Calculations on hexagonal Sc3IrAl3Si2(10-10) in P-62m with GGA-PBEsol yield a surface energy of 1.65 J/m2.

Calculations on orthorhombic Ta2NiRh5 in Pbam with revTPSS yield a density of 13.97 g/cm³ and a states at Fermi level of 0.65 per eV per atom.

With r²SCAN, we obtain for Ta3Mo in Fm-3m an energy of formation of -0.07 eV/atom.

Calculations on hexagonal Mg2Ni3Zn(20-21) in P6_3/mmc (no spin) with r²SCAN yield a surface energy of 1.63 J/m2.

Calculations on trigonal Ca2Ga2SeS4 in P-3m1 (temperature: 300, mass of: Se, mass: 32.1) with Boltzmann equation in r2SCAN+rVV10, with Se's mass set to 32.1 yield a share of the lattice thermal conductivity that is tunnelling between modes at 300 K by the Boltzmann equation in r2SCAN, with one element's mass changed of 2.48 %, a share of the heat-carrying phonons' scattering that is by four-phonon collisions at 300 K by the Boltzmann equation in r2SCAN, with one element's mass changed of 7.2 %, a free path beyond which half of the heat is carried at 300 K by the Boltzmann equation in r2SCAN, with one element's mass changed of 37.3 nm, a lattice thermal conductivity along a at 300 K by the Boltzmann equation in r2SCAN, with one element's mass changed of 11.13 W/(m K), a lattice thermal conductivity along b at 300 K by the Boltzmann equation in r2SCAN, with one element's mass changed of 11.13 W/(m K) and a lattice thermal conductivity along c at 300 K by the Boltzmann equation in r2SCAN, with one element's mass changed of 1.76 W/(m K).

Calculations on tetragonal ScTiO in P4/nmm with r²SCAN yield a net moment of 0.00 μB/atom.

Calculations on ZrTa2Al4 in I4/mmm with r²SCAN yield a shear modulus of 101 GPa and a Young's modulus of 246 GPa.

Calculations on palmierite-type Ba3V2O8 with r²SCAN yield a density of 5.16 g/cm³, an energy above competing phases of -141 meV/atom and a cohesive energy of 6.08 eV/atom. Experimentally, Ba3V2O8 (R-3m) has a density of 5.14 g/cm³.

Calculations on the (20-21) surface of Fe2Zn in P-3m1 with r2SCAN+rVV10 yield a work function of 3.96 eV.

With HSE, we obtain for cubic CaO in F-43m an electronic permittivity of 2.90, a lowest optical vibration at Γ of 378 cm⁻¹ and a highest vibration at Γ, with the longitudinal shift of 571 cm⁻¹. Measurements on CaO (Fm-3m) find an electronic permittivity of 3.28 (square of refractive index, labelled sodium D line).

Calculations on rhombohedral Sr2CuGa in R3m with phonons alone in r2SCAN, at 300 K yield a mean free path of electrons at 300 K in r2SCAN, with any correction for spin-orbit coupling of 6.8 nm and a phonon-limited resistivity at 300 K of 45.97 μΩ cm.

With HSE06+D3, we obtain for monoclinic Sb2S3 in P2_1/c a net moment of 0.00 μB/atom.

With HSE, we obtain for zinc-blende GaP in F-43m a calculated band gap of 2.25 eV. As measured, it has a band gap of 2.25 eV (zincblende, 300 K).

Calculations on KAsO3 in P-1 with r²SCAN yield a density of 3.06 g/cm³, an energy above competing phases of -18 meV/atom and a cohesive energy of 4.08 eV/atom.

With r2SCAN+U, we obtain for NbVO4 in P21/c (remark: without LO-TO splitting) a top optical phonon of 811 cm-1.

With HSE, we obtain for AgZn2AlS4 in I-42m a volume of 20.6 Å³/atom.